Simulation summary

We ran transition-state theory on r2SCAN+rVV10 on SiH2I2 adsorbed on clean W(110) (surface cell area 1.13 nm²) (remark: a lower, reacted state exists) and found that its Arrhenius parameter Ea of molecular desorption at 250 °C is 3.74 eV, its log10 of the prefactor of molecular desorption in s⁻¹ at 250 °C is 17.6, its decadic logarithm of the molecular desorption rate constant in s⁻¹ at 150 °C is -27.1, its decadic logarithm of the molecular desorption rate constant in s⁻¹ at 250 °C is -18.5, its decadic logarithm of the molecular desorption rate constant in s⁻¹ at 350 °C is -12.7 and its decadic logarithm of the molecular desorption rate constant in s⁻¹ at 450 °C is -8.6. We ran transition-state theory on optB88-vdW//r2SCAN+rVV10 on W(CO)6 adsorbed on a-Si₃N₄ surface bearing 4.3 NH₂ groups and 4.3 NH groups per nm² (surface cell area 1.16 nm²) (remark: not checked against measurements; one patch of a glass that a learned potential made; the slab has a lower form) and found that its Arrhenius parameter Ea of molecular desorption at 250 °C is 0.57 eV, its decadic logarithm of the molecular desorption rate constant in s⁻¹ at 150 °C is 10.0, its decadic logarithm of the molecular desorption rate constant in s⁻¹ at 250 °C is 11.4, its decadic logarithm of the molecular desorption rate constant in s⁻¹ at 350 °C is 12.2 and its decadic logarithm of the molecular desorption rate constant in s⁻¹ at 450 °C is 12.8. We ran transition-state theory on r2SCAN+rVV10 on Mo(C6H6)2 adsorbed on a full inhibitor layer of acetylacetone (enol) (bound by Hacac → C5H7O2* + ½ H2; 3.4 per nm²) on bare TiN(100) (1.78 nm² cell) (remark: not checked against measurements; a structure isn't fully relaxed; its electronic state is in doubt; with estimated vibrations) and found that its Arrhenius parameter Ea of molecular desorption at 250 °C is 0.49 eV, its log10 of the prefactor of molecular desorption in s⁻¹ at 250 °C is 16.4, its decadic logarithm of the molecular desorption rate constant in s⁻¹ at 150 °C is 10.6, its decadic logarithm of the molecular desorption rate constant in s⁻¹ at 250 °C is 11.7 and its decadic logarithm of the molecular desorption rate constant in s⁻¹ at 350 °C is 12.5. We ran transition-state theory on optB88-vdW//r2SCAN+rVV10 on tris(acetylacetonato)iridium adsorbed on a full inhibitor layer of (dimethylamino)trimethylsilane (bound by SiMe3(NMe2) + H* → SiC3H9* + C2H7N; 2.8 per nm²), less one molecule per cell, on amorphous SiO₂ with 4.1×10¹⁴ OH/cm² (surface cell area 1.45 nm²) (remark: not checked against measurements; one patch of a glass that a learned potential made; the slab has a lower form; with estimated vibrations) and found that its Arrhenius parameter Ea of molecular desorption at 250 °C is 1.03 eV, its decadic logarithm of the molecular desorption rate constant in s⁻¹ at 150 °C is 6.6, its decadic logarithm of the molecular desorption rate constant in s⁻¹ at 250 °C is 9.0 and its decadic logarithm of the molecular desorption rate constant in s⁻¹ at 350 °C is 10.6. When RuO4 adsorbed on a full inhibitor layer of 3-hexyne (bound by hexyne → C6H9* + ½ H2; 3.2 per nm²) on clean Ru(0001) (surface cell area 1.57 nm²) is calculated with transition-state theory on rev-vdW-DF2//r2SCAN+rVV10 (remark: not checked against measurements; the adsorbed precursor is ionized, so this holds only at about one per cell; with estimated vibrations), the Arrhenius parameter Ea of molecular desorption at 250 °C is 0.79 eV, the decadic logarithm of the molecular desorption rate constant in s⁻¹ at 150 °C is 6.0, the decadic logarithm of the molecular desorption rate constant in s⁻¹ at 250 °C is 7.8 and the decadic logarithm of the molecular desorption rate constant in s⁻¹ at 350 °C is 9.0. When butyltrihydroxysilane adsorbed on clean Mo(110) (surface cell area 1.12 nm²) is calculated with transition-state theory on rev-vdW-DF2//r2SCAN+rVV10 (remark: this method missed its lab check on desorption), the Arrhenius parameter Ea of molecular desorption at 250 °C is 1.69 eV, the decadic logarithm of the molecular desorption rate constant in s⁻¹ at 150 °C is 0.4, the decadic logarithm of the molecular desorption rate constant in s⁻¹ at 250 °C is 4.3, the decadic logarithm of the molecular desorption rate constant in s⁻¹ at 350 °C is 6.9 and the decadic logarithm of the molecular desorption rate constant in s⁻¹ at 450 °C is 8.8. When bis(ethylcyclopentadienyl)ruthenium adsorbed on a full inhibitor layer of (dimethylamino)trimethylsilane (bound by SiMe3(NMe2) + H* → SiC3H9* + C2H7N; 3.0 per nm²), less one molecule per cell, on hydroxylated m-ZrO₂(-111) surface (4.5 bridging OH/nm²) (surface cell area 1.33 nm²) is calculated with transition-state theory on r2SCAN+rVV10 (remark: not checked against measurements; with estimated vibrations), the Arrhenius parameter Ea of molecular desorption at 250 °C is 0.94 eV, the log10 of the prefactor of molecular desorption in s⁻¹ at 250 °C is 18.2, the decadic logarithm of the molecular desorption rate constant in s⁻¹ at 150 °C is 7.1, the decadic logarithm of the molecular desorption rate constant in s⁻¹ at 250 °C is 9.2 and the decadic logarithm of the molecular desorption rate constant in s⁻¹ at 350 °C is 10.7. When phenol adsorbed on amorphous Al₂O₃ with 7.2×10¹⁴ OH/cm² (surface cell area 1.11 nm²) is calculated with transition-state theory on r2SCAN+rVV10 (remark: not checked against measurements; includes a surface proton's move; one patch of a glass that a learned potential made; the slab has a lower form), the Arrhenius parameter Ea of molecular desorption at 250 °C is 1.24 eV, the log10 of the prefactor of molecular desorption in s⁻¹ at 250 °C is 18.1, the decadic logarithm of the molecular desorption rate constant in s⁻¹ at 150 °C is 3.3, the decadic logarithm of the molecular desorption rate constant in s⁻¹ at 250 °C is 6.1, the decadic logarithm of the molecular desorption rate constant in s⁻¹ at 350 °C is 8.1 and the decadic logarithm of the molecular desorption rate constant in s⁻¹ at 450 °C is 9.4. We ran transition-state theory on optB88-vdW//r2SCAN+rVV10 on tetrakis(dimethylamido)hafnium adsorbed on a full inhibitor layer of chlorotrimethylsilane (bound by SiMe3Cl + H* → SiC3H9* + HCl; 2.5 per nm²), less one molecule per cell, on amorphous HfO₂ with 6.7×10¹⁴ OH/cm² (surface cell area 1.19 nm²) (remark: not checked against measurements; one patch of a glass that a learned potential made; with estimated vibrations) and found that its Arrhenius parameter Ea of molecular desorption at 250 °C is 1.26 eV, its decadic logarithm of the molecular desorption rate constant in s⁻¹ at 150 °C is 4.1, its decadic logarithm of the molecular desorption rate constant in s⁻¹ at 250 °C is 7.0 and its decadic logarithm of the molecular desorption rate constant in s⁻¹ at 350 °C is 8.9. We ran transition-state theory on r2SCAN+rVV10 on HfCl4 adsorbed on bare Cu(100) (1.01 nm² cell) and found that its Arrhenius parameter Ea of molecular desorption at 250 °C is 1.60 eV, its log10 of the prefactor of molecular desorption in s⁻¹ at 250 °C is 17.0, its decadic logarithm of the molecular desorption rate constant in s⁻¹ at 150 °C is -2.1, its decadic logarithm of the molecular desorption rate constant in s⁻¹ at 250 °C is 1.6, its decadic logarithm of the molecular desorption rate constant in s⁻¹ at 350 °C is 4.1 and its decadic logarithm of the molecular desorption rate constant in s⁻¹ at 450 °C is 5.8. We ran transition-state theory on ωB97M-V//r2SCAN+rVV10 on H2 adsorbed on a full inhibitor layer of butylphosphonic acid (bound by BuPO3H2 + OH* → PC4H10O3* + H2O; 3.4 per nm²) on amorphous TiO₂ with 4.1×10¹⁴ OH/cm² (surface cell area 1.46 nm²) (remark: r2SCAN+rVV10 missed its lab check on layers' densities and losses; one patch of a glass that a learned potential made) and found that its Arrhenius parameter Ea of molecular desorption at 250 °C is 0.01 eV, its decadic logarithm of the molecular desorption rate constant in s⁻¹ at 150 °C is 12.0, its decadic logarithm of the molecular desorption rate constant in s⁻¹ at 250 °C is 12.0, its decadic logarithm of the molecular desorption rate constant in s⁻¹ at 350 °C is 12.0 and its decadic logarithm of the molecular desorption rate constant in s⁻¹ at 450 °C is 12.0. When SiHCl3 adsorbed on clean p(2×2)-reconstructed Si(100) surface with asymmetric dimers (surface cell area 1.18 nm²) is calculated with transition-state theory on HSE06-D3(BJ)//r2SCAN+rVV10 (remark: not checked against measurements), the Arrhenius parameter Ea of molecular desorption at 250 °C is 0.50 eV, the decadic logarithm of the molecular desorption rate constant in s⁻¹ at 150 °C is 9.8, the decadic logarithm of the molecular desorption rate constant in s⁻¹ at 250 °C is 11.0, the decadic logarithm of the molecular desorption rate constant in s⁻¹ at 350 °C is 11.7 and the decadic logarithm of the molecular desorption rate constant in s⁻¹ at 450 °C is 12.3.